Relaxed structures from a DFT study of the etch step (*Ge)Ge(OH)3 + H2O(g) + NH3(g) → *GeH + Ge(OH)4(g) + NH3(g) (H2O breaking the last Ge-Ge back bond, with NH3 as the proton's relay; once the site has reacted with 2 H2O) on Ge(100)-(2×1), with one H on each dimer atom

They can include metastable forms, forms that only their symmetry keeps from distorting, and reference structures, such as a clean host or a free molecule. Many lattices were held, and may come from another functional. Learned potentials proposed many of the starting structures, and made any amorphous part.

A slab (56 Ge, 33 H, 1 N and 4 O atoms), relaxed in r2SCAN+rVV10 with the first 32 atoms held:
94
Lattice="11.3135 0 0 0 11.3135 0 0 0 27.5" pbc="T T F"
H 3.677 0.849 6.007
H 9.331 0.846 6
H 4.808 1.98 6.007
H 10.467 1.982 6
H 0.846 3.674 6
H 6.505 3.677 6.007
H 1.982 4.811 6
H 7.637 4.808 6.007
H 3.674 6.503 6
H 9.334 6.505 6.007
H 4.811 7.639 6
H 10.465 7.637 6.007
H 0.849 9.334 6.007
H 6.503 9.331 6
H 1.98 10.465 6.007
H 7.639 10.467 6
Ge 2.828 0 6.937
Ge 8.485 0 6.937
Ge 0 2.828 6.937
Ge 5.657 2.828 6.937
Ge 2.828 5.657 6.937
Ge 8.485 5.657 6.937
Ge 0 8.485 6.937
Ge 5.657 8.485 6.937
Ge 1.414 1.414 8.352
Ge 7.071 1.414 8.352
Ge 4.243 4.243 8.352
Ge 9.899 4.243 8.352
Ge 1.414 7.071 8.352
Ge 7.071 7.071 8.352
Ge 4.243 9.899 8.352
Ge 9.899 9.899 8.352
Ge 0.019 5.637 9.736
Ge 5.666 0.008 9.786
Ge 11.291 0.021 9.761
Ge 2.834 2.842 9.769
Ge 8.504 2.797 9.766
Ge 5.628 5.682 9.765
Ge 2.853 8.457 9.762
Ge 8.464 8.498 9.762
Ge 7.084 4.26 11.093
Ge 9.924 7.067 11.083
Ge 1.426 9.905 11.084
Ge 4.283 1.48 11.186
Ge 1.407 4.238 11.202
Ge 7.043 9.877 11.239
Ge 9.893 1.405 11.265
Ge 4.233 7.062 11.273
Ge 8.522 5.642 12.443
Ge 0.001 8.493 12.454
Ge 2.848 11.304 12.462
Ge 5.726 2.936 12.602
Ge 0.031 2.832 12.678
Ge 2.754 5.656 12.69
Ge 5.643 8.479 12.734
Ge 8.451 11.279 12.692
Ge 7.206 7.012 13.948
Ge 1.443 1.28 13.982
Ge 9.881 4.314 13.985
Ge 1.32 7.164 14.025
Ge 9.945 9.801 14.004
Ge 4.146 9.956 14.045
Ge 7.013 1.449 14.058
Ge 4.154 4.173 14.073
H 6.53 5.858 14.724
Ge 5.11 0.509 15.303
Ge 3.281 2.216 15.26
Ge 10.795 6.177 15.29
Ge 9.016 7.932 15.282
Ge 2.272 9.014 15.302
Ge 0.486 10.755 15.258
Ge 8.585 2.778 15.363
O 4.853 7.278 15.917
H 9.577 1.82 16.061
Ge 4.559 5.539 16.065
H 7.898 3.538 16.525
H 2.904 2.59 16.72
H 11.169 5.785 16.737
H 8.611 8.326 16.723
H 0.101 11.182 16.695
H 5.462 0.166 16.769
H 6.392 4.312 16.841
H 4.65 7.676 16.813
H 2.558 8.694 16.776
O 3.025 5.572 17.003
H 2.773 4.682 17.281
O 5.687 4.819 17.267
O 4.306 7.99 18.437
H 3.675 7.266 18.544
H 7.461 7.456 18.643
H 6.596 6.067 18.657
H 5.157 7.664 18.846
N 6.741 6.949 19.148
H 7.105 6.747 20.072

A slab (56 Ge, 33 H, 1 N and 4 O atoms), relaxed in r2SCAN+rVV10 with the first 32 atoms held:
94
Lattice="11.3135 0 0 0 11.3135 0 0 0 27.5" pbc="T T F"
H 3.677 0.849 6.007
H 9.331 0.846 6
H 4.808 1.98 6.007
H 10.467 1.982 6
H 0.846 3.674 6
H 6.505 3.677 6.007
H 1.982 4.811 6
H 7.637 4.808 6.007
H 3.674 6.503 6
H 9.334 6.505 6.007
H 4.811 7.639 6
H 10.465 7.637 6.007
H 0.849 9.334 6.007
H 6.503 9.331 6
H 1.98 10.465 6.007
H 7.639 10.467 6
Ge 2.828 0 6.937
Ge 8.485 0 6.937
Ge 0 2.828 6.937
Ge 5.657 2.828 6.937
Ge 2.828 5.657 6.937
Ge 8.485 5.657 6.937
Ge 0 8.485 6.937
Ge 5.657 8.485 6.937
Ge 1.414 1.414 8.352
Ge 7.071 1.414 8.352
Ge 4.243 4.243 8.352
Ge 9.899 4.243 8.352
Ge 1.414 7.071 8.352
Ge 7.071 7.071 8.352
Ge 4.243 9.899 8.352
Ge 9.899 9.899 8.352
Ge 5.665 0.005 9.765
Ge 11.291 0.023 9.757
Ge 2.824 2.846 9.769
Ge 8.499 2.813 9.765
Ge 0.019 5.632 9.764
Ge 5.631 5.681 9.767
Ge 2.864 8.446 9.759
Ge 8.468 8.49 9.762
Ge 7.044 4.228 11.107
Ge 9.883 7.041 11.12
Ge 1.43 9.897 11.065
Ge 9.9 1.424 11.249
Ge 4.28 1.464 11.151
Ge 1.443 4.259 11.241
Ge 7.058 9.896 11.212
Ge 4.22 7.039 11.283
Ge 2.824 0.013 12.437
Ge 0.022 8.474 12.431
Ge 8.442 5.623 12.5
Ge 5.639 2.923 12.592
Ge 0.034 2.845 12.681
Ge 5.64 8.513 12.679
Ge 8.464 11.301 12.662
Ge 2.883 5.563 12.78
Ge 10.02 9.869 13.939
Ge 1.504 1.351 13.995
Ge 6.999 1.446 14.002
Ge 9.856 4.312 14.004
Ge 1.361 7.14 13.989
Ge 7.173 7.099 13.981
Ge 4.162 9.996 13.993
Ge 4.485 4.329 14.273
H 6.357 6.199 14.951
Ge 3.361 2.327 15.226
Ge 9.063 8.041 15.2
Ge 2.278 9.041 15.237
Ge 0.526 10.821 15.244
Ge 5.113 0.531 15.279
Ge 10.785 6.217 15.26
Ge 8.495 2.807 15.359
H 2.712 5.244 16.103
H 9.443 1.912 16.193
H 7.672 3.598 16.412
H 5.276 4.389 16.55
H 5.487 0.107 16.725
H 2.933 2.533 16.71
H 11.079 5.865 16.745
H 8.7 8.457 16.661
H 2.646 8.707 16.718
H 0.121 11.156 16.701
H 8.258 5.888 16.928
O 2.584 5.659 16.973
H 4.442 8.099 17.041
O 5.022 7.379 17.334
H 7.069 6.981 17.357
O 5.329 4.639 17.509
H 6.781 5.366 17.634
N 7.545 6.11 17.627
Ge 4.116 5.923 17.765
H 7.981 6.219 18.538
O 3.837 6.045 19.489
H 3.217 5.371 19.789

A slab (56 Ge, 33 H, 1 N and 4 O atoms), relaxed in r2SCAN+rVV10 with the first 32 atoms held:
94
Lattice="11.3135 0 0 0 11.3135 0 0 0 27.5" pbc="T T F"
H 3.677 0.849 6.007
H 9.331 0.846 6
H 4.808 1.98 6.007
H 10.467 1.982 6
H 0.846 3.674 6
H 6.505 3.677 6.007
H 1.982 4.811 6
H 7.637 4.808 6.007
H 3.674 6.503 6
H 9.334 6.505 6.007
H 4.811 7.639 6
H 10.465 7.637 6.007
H 0.849 9.334 6.007
H 6.503 9.331 6
H 1.98 10.465 6.007
H 7.639 10.467 6
Ge 2.828 0 6.937
Ge 8.485 0 6.937
Ge 0 2.828 6.937
Ge 5.657 2.828 6.937
Ge 2.828 5.657 6.937
Ge 8.485 5.657 6.937
Ge 0 8.485 6.937
Ge 5.657 8.485 6.937
Ge 1.414 1.414 8.352
Ge 7.071 1.414 8.352
Ge 4.243 4.243 8.352
Ge 9.899 4.243 8.352
Ge 1.414 7.071 8.352
Ge 7.071 7.071 8.352
Ge 4.243 9.899 8.352
Ge 9.899 9.899 8.352
Ge 5.665 0.01 9.765
Ge 11.291 0.022 9.758
Ge 2.823 2.843 9.768
Ge 8.5 2.809 9.767
Ge 0.018 5.634 9.762
Ge 5.633 5.68 9.765
Ge 2.86 8.448 9.761
Ge 8.469 8.492 9.764
Ge 7.047 4.227 11.104
Ge 9.887 7.045 11.121
Ge 1.42 9.893 11.073
Ge 4.28 1.466 11.152
Ge 1.434 4.254 11.235
Ge 7.067 9.908 11.212
Ge 9.899 1.415 11.256
Ge 4.222 7.04 11.276
Ge 2.833 0.001 12.437
Ge 8.456 5.614 12.492
Ge 0.005 8.483 12.451
Ge 5.635 2.934 12.588
Ge 0.031 2.836 12.685
Ge 5.653 8.514 12.662
Ge 8.471 11.299 12.687
Ge 2.867 5.567 12.76
Ge 1.494 1.324 13.994
Ge 7.003 1.468 14
Ge 9.855 4.297 14.014
Ge 1.359 7.133 13.979
Ge 7.193 7.104 13.953
Ge 9.997 9.846 13.996
Ge 4.17 9.98 13.99
Ge 4.449 4.34 14.25
H 6.329 6.195 14.861
Ge 3.379 2.318 15.174
Ge 10.779 6.211 15.247
Ge 2.303 9.012 15.248
Ge 5.124 0.524 15.258
Ge 9.039 8.002 15.259
Ge 0.54 10.79 15.268
Ge 8.42 2.884 15.389
H 5.122 5.162 16.197
H 9.288 2.036 16.349
H 7.538 3.776 16.309
H 5.477 0.145 16.723
H 2.986 2.49 16.688
H 11.117 5.863 16.733
H 8.637 8.346 16.718
H 2.689 8.639 16.709
H 0.162 11.162 16.725
H 1.798 6.253 16.965
N 5.283 5.563 17.188
O 2.557 5.784 17.343
H 6.269 5.776 17.313
H 4.701 6.398 17.254
H 1.245 2.828 17.352
H 4.925 4.885 17.885
O 0.947 3.334 18.124
Ge 2.085 4.595 18.548
H 3.745 3.019 18.875
O 3.713 3.98 18.947
O 1.395 5.428 19.922
H 0.664 4.923 20.295

A slab (56 Ge, 33 H, 1 N and 4 O atoms), relaxed in r2SCAN+rVV10 with the first 32 atoms held:
94
Lattice="11.3135 0 0 0 11.3135 0 0 0 27.5" pbc="T T F"
H 3.677 0.849 6.007
H 9.331 0.846 6
H 4.808 1.98 6.007
H 10.467 1.982 6
H 0.846 3.674 6
H 6.505 3.677 6.007
H 1.982 4.811 6
H 7.637 4.808 6.007
H 3.674 6.503 6
H 9.334 6.505 6.007
H 4.811 7.639 6
H 10.465 7.637 6.007
H 0.849 9.334 6.007
H 6.503 9.331 6
H 1.98 10.465 6.007
H 7.639 10.467 6
Ge 2.828 0 6.937
Ge 8.485 0 6.937
Ge 0 2.828 6.937
Ge 5.657 2.828 6.937
Ge 2.828 5.657 6.937
Ge 8.485 5.657 6.937
Ge 0 8.485 6.937
Ge 5.657 8.485 6.937
Ge 1.414 1.414 8.352
Ge 7.071 1.414 8.352
Ge 4.243 4.243 8.352
Ge 9.899 4.243 8.352
Ge 1.414 7.071 8.352
Ge 7.071 7.071 8.352
Ge 4.243 9.899 8.352
Ge 9.899 9.899 8.352
Ge 11.29 0.025 9.758
Ge 2.823 2.844 9.767
Ge 8.508 2.807 9.767
Ge 0.007 5.639 9.763
Ge 5.634 5.679 9.762
Ge 2.857 8.455 9.759
Ge 8.469 8.491 9.767
Ge 5.672 11.309 9.76
Ge 4.275 1.442 11.134
Ge 7.069 4.246 11.098
Ge 9.875 7.042 11.134
Ge 1.417 9.897 11.074
Ge 1.417 4.246 11.227
Ge 7.071 9.907 11.222
Ge 9.905 1.416 11.264
Ge 4.246 7.064 11.264
Ge 11.308 8.494 12.447
Ge 2.832 11.31 12.443
Ge 5.695 2.87 12.53
Ge 8.448 5.62 12.528
Ge 0.025 2.844 12.703
Ge 2.807 5.642 12.705
Ge 5.671 8.508 12.684
Ge 8.476 11.302 12.695
Ge 1.491 1.318 14.002
Ge 7.037 1.475 14.031
Ge 4.235 4.136 14.027
Ge 9.843 4.288 14.04
Ge 7.173 7.089 14.011
Ge 1.327 7.154 13.993
Ge 9.988 9.841 14.002
Ge 4.169 9.971 13.99
H 5.094 4.946 15.001
H 6.34 6.247 14.996
Ge 5.155 0.495 15.259
Ge 3.368 2.232 15.256
Ge 10.765 6.208 15.259
Ge 9.036 8.003 15.274
Ge 2.304 9.015 15.261
Ge 0.531 10.785 15.269
Ge 8.401 2.918 15.446
H 7.496 3.818 16.314
H 9.285 2.037 16.357
H 2.202 6.21 16.599
H 5.498 0.109 16.717
H 3.035 2.551 16.736
H 11.133 5.885 16.728
H 8.678 8.366 16.736
H 2.679 8.623 16.714
H 0.162 11.176 16.722
O 2.76 5.493 16.932
H 5.04 5.895 17.242
H 1.125 2.841 17.299
N 5.89 5.491 17.627
O 0.788 3.491 17.929
H 6.424 6.254 18.031
Ge 2.002 4.711 18.314
H 5.574 4.907 18.397
O 3.41 4.059 19.142
H 0.197 5.673 19.315
O 1.142 5.862 19.327
H 3.155 3.545 19.916

A slab (56 Ge, 33 H, 1 N and 4 O atoms), relaxed in r2SCAN+rVV10 with the first 32 atoms held:
94
Lattice="11.3135 0 0 0 11.3135 0 0 0 27.5" pbc="T T F"
H 3.677 0.849 6.007
H 9.331 0.846 6
H 4.808 1.98 6.007
H 10.467 1.982 6
H 0.846 3.674 6
H 6.505 3.677 6.007
H 1.982 4.811 6
H 7.637 4.808 6.007
H 3.674 6.503 6
H 9.334 6.505 6.007
H 4.811 7.639 6
H 10.465 7.637 6.007
H 0.849 9.334 6.007
H 6.503 9.331 6
H 1.98 10.465 6.007
H 7.639 10.467 6
Ge 2.828 0 6.937
Ge 8.485 0 6.937
Ge 0 2.828 6.937
Ge 5.657 2.828 6.937
Ge 2.828 5.657 6.937
Ge 8.485 5.657 6.937
Ge 0 8.485 6.937
Ge 5.657 8.485 6.937
Ge 1.414 1.414 8.352
Ge 7.071 1.414 8.352
Ge 4.243 4.243 8.352
Ge 9.899 4.243 8.352
Ge 1.414 7.071 8.352
Ge 7.071 7.071 8.352
Ge 4.243 9.899 8.352
Ge 9.899 9.899 8.352
Ge 0.019 5.638 9.74
Ge 5.667 0.007 9.783
Ge 11.289 0.023 9.761
Ge 2.829 2.845 9.77
Ge 8.504 2.798 9.764
Ge 5.627 5.682 9.765
Ge 2.851 8.457 9.762
Ge 8.465 8.498 9.763
Ge 7.083 4.26 11.089
Ge 9.924 7.067 11.087
Ge 1.421 9.902 11.083
Ge 4.28 1.478 11.178
Ge 1.401 4.237 11.211
Ge 7.045 9.879 11.238
Ge 9.891 1.405 11.265
Ge 4.229 7.06 11.273
Ge 8.525 5.635 12.444
Ge 0.005 8.491 12.461
Ge 2.841 11.307 12.454
Ge 5.731 2.922 12.589
Ge 0.017 2.836 12.687
Ge 2.757 5.653 12.696
Ge 5.643 8.478 12.727
Ge 8.451 11.282 12.694
Ge 7.206 7.009 13.939
Ge 1.437 1.282 13.978
Ge 9.855 4.3 14.005
Ge 1.32 7.158 14.039
Ge 9.941 9.801 14.002
Ge 4.144 9.962 14.032
Ge 7.03 1.46 14.06
Ge 4.169 4.157 14.063
H 6.532 5.875 14.741
Ge 3.286 2.207 15.25
Ge 5.12 0.509 15.283
Ge 10.783 6.173 15.289
Ge 9.011 7.934 15.278
Ge 2.273 9.025 15.3
Ge 0.478 10.761 15.256
Ge 8.483 2.864 15.419
O 4.688 7.308 15.817
Ge 4.52 5.55 16.034
H 9.443 1.95 16.216
H 7.653 3.693 16.413
H 5.183 7.659 16.59
H 2.912 2.584 16.713
H 11.147 5.795 16.744
H 8.599 8.324 16.718
H 0.094 11.19 16.694
H 5.462 0.15 16.751
O 2.881 5.53 16.821
H 2.566 8.736 16.785
H 2.571 4.624 16.946
O 5.68 4.994 17.259
H 6.005 5.77 17.751
O 5.868 7.65 18.266
H 3.043 6.697 18.457
H 4.976 7.633 18.745
H 6.408 8.338 18.662
N 3.372 7.323 19.198
H 2.761 8.132 19.196
H 3.238 6.845 20.082

A slab (56 Ge, 33 H, 1 N and 4 O atoms), relaxed in r2SCAN+rVV10 with the first 32 atoms held:
94
Lattice="11.3135 0 0 0 11.3135 0 0 0 27.5" pbc="T T F"
H 3.677 0.849 6.007
H 9.331 0.846 6
H 4.808 1.98 6.007
H 10.467 1.982 6
H 0.846 3.674 6
H 6.505 3.677 6.007
H 1.982 4.811 6
H 7.637 4.808 6.007
H 3.674 6.503 6
H 9.334 6.505 6.007
H 4.811 7.639 6
H 10.465 7.637 6.007
H 0.849 9.334 6.007
H 6.503 9.331 6
H 1.98 10.465 6.007
H 7.639 10.467 6
Ge 2.828 0 6.937
Ge 8.485 0 6.937
Ge 0 2.828 6.937
Ge 5.657 2.828 6.937
Ge 2.828 5.657 6.937
Ge 8.485 5.657 6.937
Ge 0 8.485 6.937
Ge 5.657 8.485 6.937
Ge 1.414 1.414 8.352
Ge 7.071 1.414 8.352
Ge 4.243 4.243 8.352
Ge 9.899 4.243 8.352
Ge 1.414 7.071 8.352
Ge 7.071 7.071 8.352
Ge 4.243 9.899 8.352
Ge 9.899 9.899 8.352
Ge 0.021 5.635 9.737
Ge 5.667 0.007 9.784
Ge 11.289 0.022 9.761
Ge 2.83 2.844 9.768
Ge 8.502 2.799 9.766
Ge 5.629 5.682 9.765
Ge 2.853 8.454 9.764
Ge 8.464 8.498 9.76
Ge 7.081 4.259 11.095
Ge 9.921 7.065 11.079
Ge 1.427 9.907 11.082
Ge 4.28 1.479 11.178
Ge 1.401 4.232 11.209
Ge 7.04 9.871 11.237
Ge 9.888 1.402 11.264
Ge 4.232 7.056 11.276
Ge 8.527 5.636 12.443
Ge 11.306 8.501 12.448
Ge 2.848 11.307 12.459
Ge 5.717 2.933 12.596
Ge 0.029 2.82 12.683
Ge 2.76 5.642 12.694
Ge 5.641 8.474 12.736
Ge 8.442 11.281 12.69
Ge 7.207 7.002 13.947
Ge 1.451 1.28 13.988
Ge 9.875 4.3 13.991
Ge 1.319 7.171 14.007
Ge 9.941 9.81 14.002
Ge 4.152 9.965 14.038
Ge 7.001 1.447 14.053
Ge 4.15 4.148 14.086
H 6.561 5.845 14.745
Ge 5.105 0.512 15.306
Ge 3.273 2.212 15.289
Ge 10.787 6.18 15.277
Ge 9.014 7.939 15.275
Ge 2.278 9.022 15.295
Ge 0.482 10.758 15.258
Ge 8.534 2.807 15.373
O 4.666 7.285 15.654
Ge 4.505 5.562 16.048
H 9.497 1.885 16.156
H 7.779 3.609 16.462
H 4.96 7.818 16.451
H 2.902 2.591 16.737
H 11.177 5.805 16.73
H 2.312 5.988 16.653
H 8.613 8.321 16.723
H 0.089 11.184 16.693
H 5.481 0.148 16.758
H 2.555 8.687 16.775
H 6.459 4.683 16.942
O 3.014 5.454 17.047
O 5.662 5.081 17.317
O 5.415 8.675 17.78
H 6.376 8.683 17.842
H 5.099 8.037 18.495
H 3.629 6.426 18.976
H 5.13 6.01 19.383
N 4.458 6.769 19.456
H 4.229 6.904 20.433

A slab (56 Ge, 33 H, 1 N and 4 O atoms), relaxed in r2SCAN+rVV10 with the first 32 atoms held:
94
Lattice="11.3135 0 0 0 11.3135 0 0 0 27.5" pbc="T T F"
H 3.677 0.849 6.007
H 9.331 0.846 6
H 4.808 1.98 6.007
H 10.467 1.982 6
H 0.846 3.674 6
H 6.505 3.677 6.007
H 1.982 4.811 6
H 7.637 4.808 6.007
H 3.674 6.503 6
H 9.334 6.505 6.007
H 4.811 7.639 6
H 10.465 7.637 6.007
H 0.849 9.334 6.007
H 6.503 9.331 6
H 1.98 10.465 6.007
H 7.639 10.467 6
Ge 2.828 0 6.937
Ge 8.485 0 6.937
Ge 0 2.828 6.937
Ge 5.657 2.828 6.937
Ge 2.828 5.657 6.937
Ge 8.485 5.657 6.937
Ge 0 8.485 6.937
Ge 5.657 8.485 6.937
Ge 1.414 1.414 8.352
Ge 7.071 1.414 8.352
Ge 4.243 4.243 8.352
Ge 9.899 4.243 8.352
Ge 1.414 7.071 8.352
Ge 7.071 7.071 8.352
Ge 4.243 9.899 8.352
Ge 9.899 9.899 8.352
Ge 0.019 5.638 9.739
Ge 5.667 0.007 9.784
Ge 11.289 0.023 9.762
Ge 2.828 2.844 9.769
Ge 8.503 2.797 9.765
Ge 5.627 5.682 9.765
Ge 2.85 8.458 9.763
Ge 8.463 8.5 9.76
Ge 7.083 4.261 11.09
Ge 9.92 7.068 11.081
Ge 1.421 9.903 11.086
Ge 4.278 1.478 11.179
Ge 1.399 4.233 11.21
Ge 7.044 9.879 11.239
Ge 9.888 1.402 11.266
Ge 4.229 7.06 11.271
Ge 8.523 5.64 12.442
Ge 11.31 8.492 12.455
Ge 2.846 11.304 12.459
Ge 5.726 2.927 12.59
Ge 0.014 2.832 12.686
Ge 2.755 5.651 12.691
Ge 5.646 8.473 12.727
Ge 8.449 11.28 12.699
Ge 7.202 7.005 13.946
Ge 1.44 1.281 13.979
Ge 9.856 4.304 13.998
Ge 1.309 7.152 14.022
Ge 9.934 9.79 14.009
Ge 4.151 9.954 14.037
Ge 7.029 1.469 14.057
Ge 4.165 4.166 14.068
H 6.519 5.855 14.717
Ge 5.118 0.516 15.277
Ge 3.279 2.216 15.26
Ge 10.781 6.174 15.29
Ge 9.001 7.926 15.29
Ge 2.268 9.011 15.282
Ge 0.481 10.755 15.252
Ge 8.491 2.864 15.415
O 4.853 7.292 15.911
Ge 4.532 5.547 16.044
H 9.458 1.938 16.19
H 7.677 3.685 16.427
H 5.481 0.165 16.746
H 2.907 2.59 16.724
H 11.157 5.79 16.739
H 8.593 8.318 16.728
H 0.111 11.179 16.697
O 2.9 5.632 16.843
H 4.731 7.618 16.836
H 2.563 8.68 16.758
H 2.587 4.748 17.076
O 5.618 4.823 17.261
H 5.656 5.415 18.026
H 4.099 10.68 18.286
H 3.486 6.991 18.361
O 4.288 7.491 18.578
H 2.561 10.335 18.689
H 3.986 8.405 18.812
N 3.527 10.177 18.96
H 3.663 10.631 19.857

A slab (56 Ge, 33 H, 1 N and 4 O atoms), relaxed in r2SCAN+rVV10 with the first 32 atoms held:
94
Lattice="11.3135 0 0 0 11.3135 0 0 0 27.5" pbc="T T F"
H 3.677 0.849 6.007
H 9.331 0.846 6
H 4.808 1.98 6.007
H 10.467 1.982 6
H 0.846 3.674 6
H 6.505 3.677 6.007
H 1.982 4.811 6
H 7.637 4.808 6.007
H 3.674 6.503 6
H 9.334 6.505 6.007
H 4.811 7.639 6
H 10.465 7.637 6.007
H 0.849 9.334 6.007
H 6.503 9.331 6
H 1.98 10.465 6.007
H 7.639 10.467 6
Ge 2.828 0 6.937
Ge 8.485 0 6.937
Ge 0 2.828 6.937
Ge 5.657 2.828 6.937
Ge 2.828 5.657 6.937
Ge 8.485 5.657 6.937
Ge 0 8.485 6.937
Ge 5.657 8.485 6.937
Ge 1.414 1.414 8.352
Ge 7.071 1.414 8.352
Ge 4.243 4.243 8.352
Ge 9.899 4.243 8.352
Ge 1.414 7.071 8.352
Ge 7.071 7.071 8.352
Ge 4.243 9.899 8.352
Ge 9.899 9.899 8.352
Ge 0.02 5.636 9.737
Ge 5.667 0.006 9.784
Ge 11.291 0.021 9.76
Ge 2.833 2.843 9.768
Ge 8.503 2.798 9.764
Ge 5.628 5.682 9.764
Ge 2.85 8.458 9.761
Ge 8.465 8.496 9.761
Ge 7.082 4.258 11.09
Ge 9.92 7.063 11.082
Ge 1.421 9.903 11.084
Ge 4.28 1.476 11.181
Ge 1.405 4.235 11.201
Ge 7.043 9.873 11.237
Ge 9.89 1.401 11.261
Ge 4.231 7.061 11.269
Ge 8.521 5.636 12.445
Ge 11.311 8.49 12.452
Ge 2.847 11.301 12.459
Ge 5.721 2.932 12.593
Ge 0.029 2.827 12.672
Ge 2.753 5.655 12.685
Ge 5.643 8.475 12.731
Ge 8.45 11.274 12.689
Ge 7.205 7.008 13.949
Ge 1.442 1.279 13.978
Ge 7.009 1.445 14.048
Ge 9.881 4.306 13.986
Ge 1.317 7.161 14.02
Ge 9.941 9.796 14.003
Ge 4.144 9.952 14.041
Ge 4.153 4.171 14.064
H 6.523 5.855 14.723
Ge 5.109 0.507 15.295
Ge 3.28 2.216 15.257
Ge 10.793 6.175 15.29
Ge 9.013 7.928 15.284
Ge 2.268 9.014 15.296
Ge 0.483 10.755 15.253
Ge 8.584 2.766 15.358
O 4.868 7.267 15.939
H 9.572 1.805 16.059
Ge 4.566 5.527 16.06
H 7.897 3.526 16.52
H 2.902 2.586 16.717
H 11.168 5.791 16.74
H 8.608 8.325 16.724
H 0.101 11.18 16.691
H 5.47 0.162 16.758
H 6.395 4.287 16.827
H 4.627 7.654 16.83
H 2.562 8.693 16.767
O 3.027 5.556 16.994
H 2.771 4.664 17.262
O 5.679 4.775 17.258
H 3.583 7.143 18.467
O 4.188 7.897 18.456
H 6.516 6.03 18.64
H 7.36 7.425 18.814
H 5.026 7.57 18.885
N 6.619 6.863 19.22
H 6.928 6.574 20.141

A free molecule (1 Ge, 4 H and 4 O atoms), relaxed in r2SCAN+rVV10:
9
pbc="F F F"
Ge 0.017 0.005 0.002
O -0.858 -0.843 -1.265
H -0.944 -1.781 -1.067
O 1.172 -1.144 0.657
H 1.383 -0.94 1.575
O 0.675 1.441 -0.766
H 0.826 1.287 -1.705
O -0.93 0.56 1.374
H -1.34 1.414 1.194
